Computed values

r2SCAN-L predicts that trigonal C2LaNY2 in P-3m1 has a density of states within about 0.2 eV of the Fermi level of 1.067 states/eV per atom.

GGA-PBEsol gives monoclinic Ba3CaF6Sr2 in C2/m a transverse speed of sound in a polycrystal of 2.084 km/s and an elastic Debye temperature of 231.9 K.

r2SCAN-L predicts that monoclinic Al4N3P in Cm has a hole mass (harmonic mean over directions) of 0.361 m_e.

SevenNet-0 (machine-learned potential) gives Pt2Zn2Sn in P-3m1 a volume of 18.4 Å³/atom.

r²SCAN gives tetragonal Fe6InSi in P4/mmm (remark: doubtful: it relaxed to a cell whose proportions differ from the given one's by over 8%) an elastic constant C13 of 141.2 GPa, an elastic constant C33 of 165.3 GPa, an elastic constant C44 of 111.4 GPa, a largest spin moment on one atom of 2.746 μB, a Poisson's ratio (Hill average) of 0.351 and a longitudinal speed of sound in a polycrystal of 5.361 km/s.

HSEsol gives trigonal bismuth sulfide chloride in P3m1 a computed smallest direct gap of 2.208 eV. In experiments on BiSCl (SbSI type, Pnma), the band gap is 1.89 eV.

DFT-LDA predicts that orthorhombic As3Au4PSr4 in Imm2 (-0.5% biaxial strain in the (001) plane) (remark: doubtful: the gap is so narrow that the bands may be crossed or inverted) has a computed band gap of 0.14 eV.

PET-OMat-S (machine-learned potential) gives tetragonal CdMgTe4Zn2 in P-4m2 (remark: without LO-TO splitting) a top optical phonon of 273 cm-1.

r²SCAN gives Hg2Zn3S2Te3 in Imm2 (remark: without LO-TO splitting) a top optical phonon of 270 cm-1.

r²SCAN predicts that Ba3SrPt4Ni4 in Pmm2 has a mean distance from Ba to its 16 nearest neighbours of 3.251 Å.

r2SCAN+SOC gives orthorhombic B4PtV3 in Pmmm a volume of 9.4 Å³/atom.

HSE gives tetragonal FeRbSe2 in I-4m2 (remark: not the ground state; doubtful: it relaxed to a cell whose proportions differ from the given one's by over 8%) an energy of formation of -0.78 eV/atom.

GGA-PBEsol predicts that pyroxene-type BiGaO3 (-1.2% uniaxial strain along [001]) (remark: without LO-TO splitting) has a top optical phonon of 706 cm-1.

optB88-vdW gives La2AsBi in R-3m an energy of formation of -1.34 eV/atom.

DFT-LDA predicts that monoclinic ordered MoS0.5Se1.5 in C2/m has a density of states within about 0.4 eV of the Fermi level of 0.505 states/eV per atom.

MS0 predicts that triclinic ordered MnAs2.5P1.5 in P1 has a hole mass (harmonic mean over directions) of 1.520 m_e.